rhombohedral NaNbN2 (space group No. 166) | r2SCAN+rVV10 | volume: 12 Å³ per atom
rhombohedral Li3Mn4O7 (space group No. 146), pair: Li Mn | a learned potential, in random cells that it relaxed and DFT didn't | ordering energy by a learned potential: 18 meV per atom
RbTlBr2 (space group R-3m) | r2SCAN+rVV10 | volume: 38 Å³ per atom
MgC2 (space group P42/mnm) | evGW0 | calculated band gap: 4.8 eV
hexagonal EuNi4B (space group No. 191) | GGA-PBE | largest atomic moment: 6.53 μB | magnetisation: 1.00 T | size of the spin polarisation at Fermi level: 67 % | lead of parallel spins over the best other order: 6 meV per magnetic atom
monoclinic Rb2TlLuF6 (space group No. 14) | HSE | calculated least direct gap: 6.42 eV | density: 5.24 g/cm³ | energy above competing phases: 3 meV/atom
Cs3RhH4 (space group I4/mmm) | HSE | calculated least direct gap: 1.96 eV
rhombohedral Y2Rh3Ge (space group No. 166) | r²SCAN | density: 8.77 g/cm³ | energy above competing phases: -13 meV/atom | cohesive energy: 5.67 eV/atom | states at Fermi level: 0.53 per eV per atom